DFT results

We ran r2SCAN+U on rhombohedral AcCuO2 (R-3m, No. 166) and found that its bulk modulus is 97 GPa.

When triclinic LaLu(BO3)2 (P-1, No. 2) is calculated with r²SCAN, the formation enthalpy is -3.3 eV/atom.

We ran phonons alone in r2SCAN, at 300 K on NbMo3N (P4/nmm) (spin-orbit: if heavy) and found that its phonon-limited electrical resistivity at 300 K (r2SCAN, including any spin-orbit correction) is 13.50 μΩ-cm and its electron MFP at 300 K (r²SCAN, incl. SOC correction if any) is 20.5 nm.

We ran r2SCAN+rVV10 on tetragonal MgCuGe (P4/nmm, No. 129) and found that its mass density is 5.49 g/cm3, its cohesive energy Ec is 3.53 eV/atom and its density of states at the Fermi energy is 0.276 per eV per atom.

When orthorhombic NaPdCd10In2 (Ibam, No. 72) (nonmagnetic calculation) is calculated with r²SCAN, the calculated band gap is 0.0 eV.

We ran r²SCAN on hexagonal ZrNb6S8 (P-6m2, No. 187) and found that its formation enthalpy is -1.2 eV/atom.

When hexagonal tungsten(IV) oxide (P-6m2, No. 187) is calculated with r2SCAN+rVV10, the net magnetization is 0.0 μ_B/atom.

When the (0001) trigonal Cu2ZnGaSi2P3S3 surface (P3_1, No. 144) is calculated with r²SCAN, the E_surf is 0.8 J m-2.

When tetragonal CrGeTaN4 (P4_122, No. 91) is calculated with a learned potential, harmonic, on a structure that the potential relaxed and DFT didn't, the minimum optical mode frequency at Γ from a machine-learning force field (MLFF, imaginary modes negative) is -20 cm-1, the maximum phonon frequency at Γ from a machine-learned interatomic potential (no NAC) is 857 cm-1, the MLIP-predicted frequency of the softest cell-doubling mode (negative for an unstable mode) is 11 cm-1, the MLIP minimum phonon frequency ω_min (negative if imaginary, otherwise 0) is -20 cm-1 and the maximum phonon frequency (machine-learning potential) is 857 cm-1.

When tetragonal Nb4VBe2Si (I4/mcm, No. 140) is calculated with r²SCAN (remark: the magnetic order is undecided), the largest site-resolved magnetic moment is 0.34 μB, the magnetisation μ0M is 0.05 T, the magnitude of the spin polarization at the Fermi level is 28 % and the energy of the lowest non-ferromagnetic order relative to the ferromagnetic state is 1.6 meV per magnetic atom.

We ran r²SCAN on tetragonal NiZnAl4 (P4/mmm, No. 123) (nonmagnetic calculation) and found that its formation enthalpy is -0.2 eV/atom.

When orthorhombic TiV2O6 (Pnnm, No. 58) is calculated with HSE06, on the structure from r2SCAN+U, the optical dielectric constant is 6.88.